| formula | space group | functional | remark | ΔH_mix relative to HfSnS₄ (Pc) and HfSnSe₄ (Pc) [meV per atom] |
|---|---|---|---|---|
| Hf₂Sn₂SeS₇ | P1 | HSE06 | doubtful: it includes the strain energy of another functional's geometry | 12.94 |